DFT results

Within PBEsol, Ga2CuAu3 [Pmmn] is found to have a theoretical band gap of 0.00 eV.
Within r²SCAN, Cu substituting for Co (site 1 of 2) in Mn4RuCo3 [Pmmm] (1 in 12) is found to have a substitution energy of 0.15 eV.
Within LDA, the (10-10) surface of CaCuAs [P-62m] (11.7 Å film) is found to have a work function of 2.52 eV.
Within EV93, Mg-site In in Ti2Zr3Mg [P4/mmm] (sublattice concentration 1/4) is found to have a density of states within about 0.4 eV of the Fermi level of 1.135 states/eV per atom.